First-principles data

With r2SCAN meta-GGA, we obtain for Ru2CuAl6 [C2/m] (+4.5% shear strain between [010] and [100]) a mean distance to the nearest neighbour of 2.532 Å, a shortest distance from Al to its first shell of neighbours of 2.506 Å and a longest distance from Al to its first shell of neighbours of 3.180 Å. With DFT (PBE), we obtain for CrFeAs2 [P-3m1, trigonal] (+1.5% (0001) biaxial strain, out-of-plane dimension fixed) a mean distance to the nearest neighbour of 2.473 Å, a shortest distance from As to its first shell of neighbours of 2.441 Å and a longest distance from As to its first shell of neighbours of 2.572 Å. Calculations on NiCu2Al [P2/m, monoclinic] (+3.6% (010) biaxial strain, out-of-plane dimension fixed) with DFT (PBEsol) yield a mean distance to the nearest neighbour of 2.549 Å, a shortest distance from Cu to its first shell of neighbours of 2.549 Å and a longest distance from Cu to its first shell of neighbours of 2.706 Å. With DFT (PBEsol), we obtain for Pt2In3Al [Cmmm] (-4.5% biaxial strain in the (001) plane, other dimensions held) a mean distance to the nearest neighbour of 2.571 Å, a shortest distance from Pt to its first shell of neighbours of 2.493 Å and a longest distance from Pt to its first shell of neighbours of 2.738 Å. With DFT (PBE), we obtain for CdZnSSe [Cm, monoclinic] (+3% (010) biaxial strain, out-of-plane dimension fixed) a mean distance to the nearest neighbour of 2.494 Å, a shortest distance from Cd to its first shell of neighbours of 2.591 Å and a longest distance from Cd to its first shell of neighbours of 2.742 Å. With DFT (PBE), we obtain for layered perovskite distrontium ruthenate (strained +1.5% in shear between [100] and [001]) a mean distance to the nearest neighbour of 2.132 Å, a shortest distance from Ru to its first shell of neighbours of 1.942 Å and a longest distance from Ru to its first shell of neighbours of 2.096 Å. With r2SCAN+D3(BJ), we obtain for TiSn3Se8 [P2/m, monoclinic] (+2.25% (100) biaxial strain, out-of-plane dimension fixed) a mean distance to the nearest neighbour of 2.660 Å, a shortest distance from Sn to its first shell of neighbours of 2.711 Å and a longest distance from Sn to its first shell of neighbours of 2.738 Å. With rev-vdW-DF2, we obtain for Al2PCl [P3m1, trigonal] (cell parameters taken from Ga2PCl) a mean distance to the nearest neighbour of 2.502 Å and a mean distance from the Al site to its 3 nearest neighbours of 2.509 Å. With r2SCAN meta-GGA, we obtain for LaMgGe [I41md] (on the lattice of LaAlGe) a mean distance to the nearest neighbour of 2.740 Å and a mean distance from the Mg site to its 3 nearest neighbours of 2.492 Å. With PBE+D3(BJ), we obtain for SbNbSe4 [P-6m2, hexagonal] (cell parameters taken from SbNbS4) a mean distance to the nearest neighbour of 2.662 Å and a mean distance from the Se site to its 3 nearest neighbours of 2.662 Å. With DFT (PBEsol), we obtain for HfW3Mo2N6 [P-3m1] (+2% biaxial strain in the (0001) plane, other dimensions held) a mean distance to the nearest neighbour of 2.201 Å, a shortest distance from Hf to its first shell of neighbours of 2.284 Å and a longest distance from Hf to its first shell of neighbours of 2.284 Å. Calculations on Nb3VSe8 [P3m1, trigonal] (strained +3.38% in shear between [0001] and [1-100]) with PBE+D3(BJ) yield a mean distance to the nearest neighbour of 2.561 Å, a shortest distance from Se to its first shell of neighbours of 2.488 Å and a longest distance from Se to its first shell of neighbours of 2.595 Å. With DFT (PBEsol), we obtain for SbB2N3 [C2/m, monoclinic] a mean distance to the nearest neighbour of 1.559 Å, a lattice constant b of 2.692 Å, a lattice constant c of 10.44 Å, a β of the conventional cell of 124.8 ° and a mean distance from the Sb site to its 5 nearest neighbours of 2.307 Å. With DFT (PBE), we obtain for Au2Sb [P4/nmm, tetragonal] (cell parameters taken from Cu2Sb) a mean distance to the nearest neighbour of 2.548 Å and a mean distance from the Au site to its first shell of neighbours of 2.764 Å. Calculations on Zr2Ti2Si3Ge [Pm, monoclinic] (strained +2.25% in shear between [100] and [001]) with DFT (PBEsol) yield a mean distance to the nearest neighbour of 2.547 Å, a shortest distance from Ti to its first shell of neighbours of 2.560 Å and a longest distance from Ti to its first shell of neighbours of 2.841 Å. Calculations on Fe2SSe [P4/nmm, tetragonal] (+3% (001) biaxial strain, out-of-plane dimension fixed) with rev-vdW-DF2 (remark: doubtful) yield a mean distance to the nearest neighbour of 2.248 Å, a shortest distance from S to its first shell of neighbours of 2.190 Å and a longest distance from S to its first shell of neighbours of 2.190 Å.